Simulation summary

When Ag2Au5Zn3 (#15) is calculated with r2SCAN meta-GGA, the mean Bader basin volume (Ag) is 16.7 Å³, the mean Bader basin volume (Au) is 19.4 Å³ and the mean Bader basin volume (Zn) is 11.9 Å³.
We ran r2SCAN meta-GGA on Zr2Au3 (#129) and found that its mean Bader basin volume (Zr) is 15.0 Å³ and its mean Bader basin volume (Au) is 21.8 Å³.
When PdAgZn4 (Cmmm) is calculated with r2SCAN meta-GGA, the mean Bader basin volume (Pd) is 17.9 Å³, the mean Bader basin volume (Ag) is 16.9 Å³ and the mean Bader basin volume (Zn) is 12.9 Å³.
When C13H14Co (#7) is calculated with r2SCAN+rVV10, the mean Bader basin volume (Co) is 10.8 Å³, the mean Bader basin volume (C) is 9.8 Å³ and the mean Bader basin volume (H) is 6.4 Å³.
We ran r2SCAN meta-GGA on CaLaAl2Si2 (#164) and found that its mean Bader basin volume (Ca) is 14.7 Å³, its mean Bader basin volume (La) is 24.3 Å³, its mean Bader basin volume (Al) is 13.3 Å³ and its mean Bader basin volume (Si) is 35.4 Å³.
We ran r2SCAN meta-GGA on BaPdTlPb (Cmc21) and found that its mean Bader basin volume (Ba) is 28.8 Å³, its mean Bader basin volume (Pd) is 23.6 Å³, its mean Bader basin volume (Tl) is 30.5 Å³ and its mean Bader basin volume (Pb) is 32.0 Å³.
We ran r2SCAN meta-GGA on Rb4Hf5O12 (#164) and found that its mean Bader basin volume (Rb) is 21.3 Å³, its mean Bader basin volume (Hf) is 10.6 Å³ and its mean Bader basin volume (O) is 14.2 Å³.
We ran r2SCAN+rVV10 on Cs2KIrI6 (Fm-3m) and found that its mean Bader basin volume (Cs) is 42.9 Å³, its mean Bader basin volume (K) is 20.1 Å³, its mean Bader basin volume (Ir) is 18.2 Å³ and its mean Bader basin volume (I) is 49.2 Å³.
We ran r2SCAN meta-GGA on KH2PO4 (#13) and found that its mean Bader basin volume (K) is 20.5 Å³, its mean Bader basin volume (H) is 1.6 Å³, its mean Bader basin volume (P) is 3.0 Å³ and its mean Bader basin volume (O) is 18.4 Å³.
When Hf3Zr4TaN8 (#166) is calculated with r2SCAN meta-GGA, the mean Bader basin volume (Hf) is 10.8 Å³, the mean Bader basin volume (Zr) is 11.7 Å³, the mean Bader basin volume (Ta) is 11.6 Å³ and the mean Bader basin volume (N) is 12.1 Å³.
We ran r2SCAN+rVV10 on Cs2AgCmBr6 (#225) and found that its mean Bader basin volume (Cs) is 41.2 Å³, its mean Bader basin volume (Ag) is 19.1 Å³, its mean Bader basin volume (Cm) is 19.6 Å³ and its mean Bader basin volume (Br) is 39.2 Å³.
When Rb2MgPu3O12 (#2) is calculated with r2SCAN+U, the mean Bader basin volume (Rb) is 30.9 Å³, the mean Bader basin volume (Mg) is 4.6 Å³, the mean Bader basin volume (Pu) is 13.5 Å³ and the mean Bader basin volume (O) is 16.4 Å³.
We ran r2SCAN meta-GGA on Y3Co4 (#71) and found that its mean Bader basin volume (Y) is 16.8 Å³ and its mean Bader basin volume (Co) is 21.3 Å³.
We ran r2SCAN meta-GGA on MgBe2As2 (#164) and found that its mean Bader basin volume (Mg) is 6.1 Å³, its mean Bader basin volume (Be) is 2.6 Å³ and its mean Bader basin volume (As) is 34.1 Å³.
When SrAl5 (P6/mmm) is calculated with r2SCAN meta-GGA, the mean Bader basin volume (Sr) is 19.5 Å³ and the mean Bader basin volume (Al) is 20.9 Å³.
When Sr2BiPtO6 (C2/m) is calculated with r2SCAN meta-GGA, the mean Bader basin volume (Sr) is 16.7 Å³, the mean Bader basin volume (Bi) is 13.5 Å³, the mean Bader basin volume (Pt) is 19.0 Å³ and the mean Bader basin volume (O) is 13.9 Å³.
We ran r2SCAN+rVV10 on PbInS2Cl (#11) and found that its mean Bader basin volume (Pb) is 27.8 Å³, its mean Bader basin volume (In) is 16.9 Å³, its mean Bader basin volume (S) is 28.0 Å³ and its mean Bader basin volume (Cl) is 33.1 Å³.
We ran r2SCAN meta-GGA on Ca4InSnN2 (Amm2) and found that its mean Bader basin volume (Ca) is 14.3 Å³, its mean Bader basin volume (In) is 35.8 Å³, its mean Bader basin volume (Sn) is 39.8 Å³ and its mean Bader basin volume (N) is 20.5 Å³.
When RbMnP2Se7 (#1) is calculated with r2SCAN+rVV10, the mean Bader basin volume (Rb) is 28.4 Å³, the mean Bader basin volume (Mn) is 11.6 Å³, the mean Bader basin volume (P) is 14.9 Å³ and the mean Bader basin volume (Se) is 32.5 Å³.
We ran r2SCAN meta-GGA on La2PdSn4 (#38) and found that its mean Bader basin volume (La) is 24.4 Å³, its mean Bader basin volume (Pd) is 22.7 Å³ and its mean Bader basin volume (Sn) is 30.1 Å³.
When Ca2Ag2Zn (#127) is calculated with r2SCAN meta-GGA, the mean Bader basin volume (Ca) is 15.2 Å³, the mean Bader basin volume (Ag) is 30.9 Å³ and the mean Bader basin volume (Zn) is 28.2 Å³.
We ran r2SCAN+rVV10 on SnBr4 (P21/c) and found that its mean Bader basin volume (Sn) is 18.4 Å³ and its mean Bader basin volume (Br) is 39.6 Å³.
When InAlSnF6 (Cm) is calculated with r2SCAN+rVV10, the mean Bader basin volume (In) is 26.0 Å³, the mean Bader basin volume (Al) is 3.0 Å³, the mean Bader basin volume (Sn) is 21.7 Å³ and the mean Bader basin volume (F) is 14.0 Å³.
We ran r2SCAN meta-GGA on BaCa2Au4 (#71) and found that its mean Bader basin volume (Ba) is 25.9 Å³, its mean Bader basin volume (Ca) is 14.7 Å³ and its mean Bader basin volume (Au) is 32.8 Å³.
We ran r2SCAN+rVV10 on Na3Bi3PaSe8 (#166) and found that its mean Bader basin volume (Na) is 9.8 Å³, its mean Bader basin volume (Bi) is 23.4 Å³, its mean Bader basin volume (Pa) is 21.4 Å³ and its mean Bader basin volume (Se) is 37.3 Å³.
We ran r2SCAN meta-GGA on Ba3Gd2MoO9 (#15) and found that its mean Bader basin volume (Ba) is 23.5 Å³, its mean Bader basin volume (Gd) is 14.2 Å³, its mean Bader basin volume (Mo) is 8.4 Å³ and its mean Bader basin volume (O) is 14.3 Å³.
When Pa2SeCl8 (#12) is calculated with r2SCAN+rVV10, the mean Bader basin volume (Pa) is 18.5 Å³, the mean Bader basin volume (Se) is 43.0 Å³ and the mean Bader basin volume (Cl) is 33.0 Å³.
When Cs2Ge4O9 (P63/m) is calculated with r2SCAN meta-GGA, the mean Bader basin volume (Cs) is 31.3 Å³, the mean Bader basin volume (Ge) is 7.4 Å³ and the mean Bader basin volume (O) is 14.7 Å³.
When Ca4Zn (#139) is calculated with r2SCAN meta-GGA, the mean Bader basin volume (Ca) is 31.5 Å³ and the mean Bader basin volume (Zn) is 47.7 Å³.
When C12H44Cl6N6O4 (#2) is calculated with r2SCAN+rVV10, the mean Bader basin volume (C) is 7.8 Å³, the mean Bader basin volume (H) is 4.2 Å³, the mean Bader basin volume (O) is 19.4 Å³, the mean Bader basin volume (N) is 10.3 Å³ and the mean Bader basin volume (Cl) is 34.2 Å³.
We ran r2SCAN meta-GGA on CaTi2Al20 (#227) and found that its mean Bader basin volume (Ca) is 13.2 Å³, its mean Bader basin volume (Ti) is 11.4 Å³ and its mean Bader basin volume (Al) is 17.7 Å³.
When Nb2Co2InBi (#122) is calculated with r2SCAN meta-GGA, the mean Bader basin volume (Nb) is 16.1 Å³, the mean Bader basin volume (Co) is 15.5 Å³, the mean Bader basin volume (In) is 20.0 Å³ and the mean Bader basin volume (Bi) is 24.2 Å³.